DFT results

crystal; symmetry; case; functional; result
BaMgAg2Au; Imm2; -; HISS; electronic density of states near the Fermi level (within about 0.2 eV) 0.367 states/eV per atom
Au2Cu2SnSb; I4mm; +2% biaxial strain in the (001) plane; DFT-LDA; electronic density of states near the Fermi level (within about 0.2 eV) 0.296 states/eV per atom
hcp Ru; P63/mmc; -; DFT (PBEsol); "electronic density of states near the Fermi level (within about 0.2 eV) 0.783 states/eV per atom; average band velocity magnitude at EF 6.644 10⁵ m/s"
Lu3SnC; Pm-3m; constrained to the Sc3SnC lattice; HSE06 hybrid DFT; electronic density of states near the Fermi level (within about 0.2 eV) 0.302 states/eV per atom
Hf2Mo; Cmcm; -1% uniaxial strain along [010]; v2-sregTM; electronic density of states near the Fermi level (within about 0.2 eV) 1.083 states/eV per atom
ordered PtTe0.25S0.75; Pm; -; DFT-LDA; electronic density of states near the Fermi level (within about 0.2 eV) 0.472 states/eV per atom
Cu5Ge; R32; (0001) in-plane biaxial strain of +2.4%; HSE06 hybrid DFT; "electronic density of states near the Fermi level (within about 0.2 eV) 0.257 states/eV per atom; ΔE vs. the undeformed cell 10.49 meV/atom; ⟨σ∥⟩ (tension positive) 4.776 GPa"
Hf4CN2; I4/mmm; -; HSE06 hybrid DFT; electronic density of states near the Fermi level (within about 0.2 eV) 0.355 states/eV per atom
NaInSi; P4/nmm; constrained to the NaAlSi lattice; WC; electronic density of states near the Fermi level (within about 0.2 eV) 0.220 states/eV per atom
CoNi2In2; P3m1; -; WC; "electronic density of states near the Fermi level (within about 0.2 eV) 1.029 states/eV per atom; spin polarization P close to the Fermi level -36.34 %; highest spin moment of any atom 1.016 Bohr magnetons"
Ir4Ni; R-3m; -2% biaxial strain in the (0001) plane; r2SCAN+rVV10; "electronic density of states near the Fermi level (within about 0.2 eV) 1.072 states/eV per atom; ΔE vs. the undeformed cell 28.55 meV/atom; ⟨σ∥⟩ (tension positive) -17.77 GPa"
Ru2Rh3Al5; P4/mmm; -; r2SCAN meta-GGA; electronic density of states near the Fermi level (within about 0.2 eV) 0.297 states/eV per atom